DFT results

Ta2Nb3N5 (P-6m2) by PBEsol => formation energy -1.4 eV per atom
silicon(IV) selenide (I4̄2d) by PBE+D3(BJ) => density 4.127 g/cm³, mean distance to the nearest neighbour 2.298 Å, lattice constant a 5.683 Å, lattice constant c 9.270 Å, shortest distance from Si to another atom 2.298 Å [experimental value: SiSe2 (Ibam): density 3.65 g/cm³]
In₃P₂Sb (I4̄m2) by SevenNet-l3i5 (machine-learned potential) => shear modulus (Hill average) 23.77 GPa, Young's modulus (Hill average) 60.99 GPa, elastic constant C11 78.59 GPa, elastic constant C12 24.18 GPa, elastic constant C13 34.86 GPa, elastic constant C33 77.49 GPa
Ta₂NbVGe₂ (P3m1) by PBE => density 10.29 g/cm³, mean distance to the nearest neighbour 2.635 Å, lattice constant a 3.251 Å, lattice constant c 22.96 Å, mean distance from the Ge site to its 6 nearest neighbours 2.652 Å